Simulation summary

When ScPtGa in P6̄m2 is calculated with PBEsol, the density of states within about 0.4 eV of the Fermi level is 0.595 states/eV per atom.
When vanadium on the Nb site (site 1 of 2) in Nb₅MoSn₂ in P4̄m2 (x_V = 20%) is calculated with r²SCAN, the density of states within about 0.4 eV of the Fermi level is 0.987 states/eV per atom.
We ran r²SCAN on a Cr_Fe center in MnFe₃Si₄ in R3 (sublattice concentration 1/12) and found that its density of states within about 0.4 eV of the Fermi level is 0.522 states/eV per atom, its spin polarisation near the Fermi level is -47.83 %, its net spin moment of the cell is 22.41 μB and its largest spin moment on one atom is 2.407 μB.
We ran OFR2 on ScPdP in P31m and found that its density of states within about 0.4 eV of the Fermi level is 0.226 states/eV per atom.
We ran PBEsol on Ni12ZnSb3 in P4/mmm and found that its density of states within about 0.4 eV of the Fermi level is 0.772 states/eV per atom, its shear modulus (Hill average) is 82.98 GPa, its Young's modulus (Hill average) is 218.0 GPa, its elastic constant C11 is 289.3 GPa, its elastic constant C12 is 140.2 GPa and its elastic constant C13 is 158.3 GPa.
We ran HSE06 on a neutral Cu_As center in Cu₂AsO₄ in I4₁/amd (periodic cell with 28 atoms) and found that its density of states within about 0.4 eV of the Fermi level is 0.073 states/eV per atom, its spin polarisation near the Fermi level is -99.66 %, its net spin moment of the cell is 8 μB and its largest spin moment on one atom is 0.715 μB.
We ran PBEsol on a Nb_V center in VRh₃ in Pm3̄m (sublattice concentration 1/8) and found that its density of states within about 0.4 eV of the Fermi level is 0.716 states/eV per atom.
We ran LDA on a neutral Caᵢ center in Ca₃FeN₃ in P6₃/m (periodic cell with 28 atoms) and found that its density of states within about 0.4 eV of the Fermi level is 0.438 states/eV per atom, its net spin moment of the cell is 0.002 μB and its largest spin moment on one atom is 2.641 μB.